Simulation summary

crystal & space group & theory & bulk modulus B_0 [GPa] \\
\hline
AgCTi₂ & P2₁/m & DFT (r2SCAN) & 144 \\
F₆MgSr₂ & I4/mmm & r²SCAN+rVV10 & 76 \\
BCuSSe & Pna2₁ & DFT (r2SCAN) & 108 \\
CeN₄Zr₂ & C2/m & DFT (r2SCAN) & 197 \\
Na2Zr2In2N & P-3m1 & r²SCAN+rVV10 & 48 \\
Ca₂Li₃N₄P & P3̄m1 & DFT (r2SCAN) & 90 \\
Au₄MgO₈PtSc₂ & C2/m & DFT (r2SCAN) & 145 \\
Lu₇O₄₈SbSnW₁₁ & P1 & DFT (r2SCAN) & 31 \\